First-principles data

Q: What does DFT (r2SCAN) give for MoCr<sub>2</sub>PtN (P4/mmm)?
A: The mean Bader charge (Mo) is 1.09 e, the mean Bader charge (Cr) is 1.06 e, the mean Bader charge (Pt) is -1.53 e and the mean Bader charge (N) is -1.69 e.

Task: estimate the DFT (r2SCAN) result for Sc<sub>4</sub>NiCu<sub>2</sub>Al (R-3m).
Answer: interband ε2 (0.5 eV) 56, interband ε2 (0.75 eV) 33, interband ε2 (1 eV) 21, interband ε2 (1.25 eV) 13, interband ε2 (1.5 eV) 11 and interband ε2 (2 eV) 11

Q: What does r2SCAN+rVV10 give for CsPbScI<sub>6</sub> (P312)?
A: The mean Bader charge (Cs) is 0.84 e, the mean Bader charge (Pb) is 1.02 e, the mean Bader charge (Sc) is 1.82 e and the mean Bader charge (I) is -0.61 e.

Q: What does DFT (r2SCAN) give for Sr<sub>2</sub>ScZrO<sub>6</sub> (P2<sub>1</sub>/c)?
A: The nearest neighbours (Sc–O) is 2.09 Å, the nearest neighbours (Zr–O) is 2.09 Å and the nearest neighbours (Sr–O) is 2.54 Å.

Q: What does DFT (r2SCAN) give for MgGa<sub>2</sub>TeO<sub>6</sub> (C2/c)?
A: The nearest neighbours (Ga–O) is 1.82 Å, the nearest neighbours (Te–O) is 1.99 Å and the nearest neighbours (Mg–O) is 2.03 Å.

Task: estimate the DFT (r2SCAN) result for Ti4Mo3Pt (Pmmm).
Answer: theoretical band gap with spin-orbit coupling 0.00 eV

Q: What does DFT (r2SCAN) give for SrNb3S6 (P63/mcm)?
A: The bulk modulus is 66 GPa.

Q: What does DFT (r2SCAN) give for Nb<sub>2</sub>RhPd<sub>6</sub> (C2/m)?
A: The unscreened plasma energy of free electrons is 3.33 eV, the least unscreened plasma energy over polarisations is 2.92 eV, the lowest plasmon is 9.54 eV, the sunlight absorbed by an opaque piece is 37 %, the daylight through a 10 nm film is 13 % and the width of hyperbolic range is 0.00 eV.

Q: What does DFT (r2SCAN) give for TiRhIr<sub>4</sub> (Cmmm)?
A: The states at the Fermi level is 0.87 per eV per atom.

Q: What does hybrid DFT (HSE06) give for Tl4Cd3F10 (I4/mmm)?
A: The theoretical band gap is 5.01 eV.

Q: What does DFT (r2SCAN) give for the 99Ru Mössbauer spectrum of ZrRuPdGa (I-4m2)?
A: The isomer shift against Ru metal (Ru) is -0.39 mm/s, the quadrupole coupling (Ru) is 0.17 mm/s, the field gradient Vzz (Ru) is 2.25 ×10²¹ V/m² and the field gradient's asymmetry (Ru) is 0.00.

Q: What does hybrid DFT (HSE06) give for NiMnVS<sub>4</sub> (Imma)?
A: The theoretical band gap is 0.00 eV.